Computed values

r²SCAN+U predicts that NpBrCl2 (Cc) has a sizes of spin moments (with spin-orbit coupling, Np) of 3.58 μB and a net spin moment (with spin-orbit coupling) of 3.88 μB per formula unit.
r²SCAN+rVV10 predicts that Rb2BaSnTe4 (I-42m) has a mean Bader basin volume (Rb) of 28.4 Å³, a mean Bader basin volume (Ba) of 30.8 Å³, a mean Bader basin volume (Sn) of 25.3 Å³ and a mean Bader basin volume (Te) of 50.0 Å³.
r²SCAN + SOC predicts that LiYMo2O8 (P-1) has a valence spin splitting of 0.00 meV, a valence spin splitting coefficient α of 0.00 eV Å, a conduction spin splitting of 0.00 meV and a conduction spin splitting coefficient α of 0.00 eV Å.
r²SCAN gives Sc2IrPt3Ge4 (P-4m2) a states at Fermi level with spin-orbit coupling of 0.50 per eV per atom.
r²SCAN predicts that SrCuSn (P-6m2) has a states at the Fermi level per eV per atom of its element (Sr 4d) of 0.31, a states at the Fermi level per eV per atom of its element (Cu 3d) of 0.11, a states at the Fermi level per eV per atom of its element (Sn 5s) of 0.015 and a states at the Fermi level per eV per atom of its element (Sn 5p) of 0.72.
r²SCAN+rVV10 predicts that Ba2Zr3S8 (C2/m) has an energy above hull of 52 meV/atom, a cohesive energy of 5.64 eV/atom and a density of 3.76 g/cm³.
r²SCAN gives VWNiIr (Pmmm) (remark: metallic, and in good metals electrons carry most of the heat) an electronic thermal conductivity by Wiedemann Franz at 300 K of 57 W/(m K), a bulk over shear modulus of 2.12, a longitudinal sound speed of 5.59 km/s, a transverse sound speed of 3.01 km/s, a mean sound speed of 3.36 km/s, a Debye temperature of 422 K and a minimum lattice thermal conductivity of 1.2 W/(m K).
r²SCAN predicts that CsLuMo2O8 (P-3m1) has an electron mass (in the ab plane) of 1.2 m_e and an electron mass (along c) of 4.3 m_e.
r²SCAN predicts that Np2N3 (Ia-3) has a mean Bader charge (Np) of 2.21 e and a mean Bader charge (N) of -1.48 e.
r²SCAN gives ZrPdAuGa (F-43m) a states at the Fermi level of 0.39 per eV per atom.
GW (G0W0 from r²SCAN) gives BiSiSe3 (R-3) a calculated least direct gap of 1.60 eV, a quasiparticle weight at valence top of 0.76, a quasiparticle weight at conduction bottom of 0.78, a calculated band gap with spin-orbit coupling of 1.07 eV and a calculated least direct gap with spin-orbit coupling of 1.07 eV.
r²SCAN+rVV10 predicts that Cs2CeCl4F2 (C2/m) has a field gradient Vzz (Cs) of 4.62 ×10²¹ V/m², a field gradient's asymmetry (Cs) of 0.51, a quadrupole coupling size (Cs) of 0.383 MHz, a highest NQR line (Cs) of 0.080 MHz, a field gradient Vzz (Ce) of -19.5 ×10²¹ V/m² and a field gradient's asymmetry (Ce) of 0.13.
r²SCAN+rVV10 predicts that RhZr2Te4 (C2/m) has an electrons per atom (filled shells, Te 5p) of 4.3 and a band centre from the Fermi level (filled shells, Te 5p) of -3.73 eV.
r²SCAN gives Ti3Rh2Zn3 (P-62m) a formation energy of -0.5 eV per atom.
r²SCAN shifted to the HSE06 gap predicts that Li5Pt2H9 (I4/mcm) has a refractive index at 589 nm (across c) of 2.47 and a refractive index at 589 nm (along c) of 2.25.
r²SCAN predicts that Mg2NiRuSb2 (Ibam) has an interband ε2 (0.5 eV) of 40, an interband ε2 (0.75 eV) of 21, an interband ε2 (1 eV) of 21, an interband ε2 (1.25 eV) of 16, an interband ε2 (1.5 eV) of 12 and an interband ε2 (2 eV) of 9.6.